Within HSE06, a (110)-oriented Ag2 Ge1 Hg1 S2 Se2 surface (#42) (slab thickness = 14.4 Å) is found to have a mean distance to the closest neighbouring atom of 2.368 angstrom, a film thickness (nucleus to nucleus) of 15.19 angstrom and a shortest nearest-neighbor distance of 2.169 angstrom.

a (110)-oriented Nb5 Ru1 surface (#123) (slab thickness = 4.5 Å) was studied in r2SCAN, where its mean distance to the closest neighbouring atom equals 2.618 angstrom, its film thickness (nucleus to nucleus) equals 2.234 angstrom and its shortest nearest-neighbor distance equals 2.526 angstrom.

A (110) film of ZrPd2In (about 7 Å thick, with Pb for the outermost In) was studied in PBEsol, where its mean distance to the closest neighbouring atom equals 2.756 angstrom, its distance between the outermost atomic planes equals 5.265 angstrom and its first-neighbor distance from a substitutional site to the film's host atoms equals 2.961 angstrom.

a (100)-oriented ordered CdS₀.₂Se₀.₈ surface (#71) (slab thickness = 5.9 Å) was studied in r2SCAN, where its mean distance to the closest neighbouring atom equals 2.750 angstrom, its film thickness (nucleus to nucleus) equals 4.011 angstrom and its shortest nearest-neighbor distance equals 2.646 angstrom.

a (110)-oriented Pd1 Ta1 surface (#129) (slab thickness = 11.6 Å) was studied in r2SCAN, where its mean distance to the closest neighbouring atom equals 2.641 angstrom, its film thickness (nucleus to nucleus) equals 9.299 angstrom and its shortest nearest-neighbor distance equals 2.615 angstrom.

The (10-10) surface of Hf3Ir3GaGe2 (P-62m) (16.9 Å film) was studied in r2SCAN, where its mean distance to the closest neighbouring atom equals 2.595 angstrom, its film thickness (nucleus to nucleus) equals 15.77 angstrom and its shortest nearest-neighbor distance equals 2.467 angstrom.

A 2D sheet of Mo2 S5 Se1 Ti1 (#8) (2L) was studied in r2SCAN+D3(BJ), where its mean distance to the closest neighbouring atom equals 2.407 angstrom, its distance between the outermost atomic planes equals 9.379 angstrom and its average spacing between neighboring layers equals 6.109 angstrom.

a (100)-oriented Ba1 P1 Ru1 surface (#129) (slab thickness = 8.1 Å) was studied in r2SCAN, where its mean distance to the closest neighbouring atom equals 2.579 angstrom, its film thickness (nucleus to nucleus) equals 6.743 angstrom and its shortest nearest-neighbor distance equals 2.286 angstrom.